Q: What does r²SCAN+rVV10 give for the etch step (*Si)(*SiH)2Si• + IF5(g) → (*Si)(*SiH)2SiF + IF4(g) (the dangling bond taking F from IF5) on H/Si(110) at a coverage of one H on every top-layer Si atom (cell area 1.25 nm²)?
A: The Si-F distance at the transition state (a bond that the reaction forms) is 2.52 Å, the scissile F–I bond length in the transition structure is 1.93 angstrom and the lower limit on the imaginary-mode frequency ν$_i$ at the saddle point is 208 cm⁻¹.

Task: estimate the r²SCAN+rVV10 result for the etch step (*O)3SiF + HF(g) → (*O)2SiF2 + *OH (HF breaking the Si-O back bond; biaxially strained by -2%) on hydroxylated (101) face of α-cristobalite (SiO$_2$) bearing 4.9 Q³ silanols per nm² (cell area 1.57 nm²).
Answer: Si-F distance at the transition state (a bond that the reaction forms) 1.87 Å, O-H distance at the transition state (a bond that the reaction forms) 1.11 Å, scissile F–H bond length in the transition structure 1.27 angstrom, scissile Si–O bond length in the transition structure 1.76 angstrom and lower limit on the imaginary-mode frequency ν$_i$ at the saddle point 555 cm⁻¹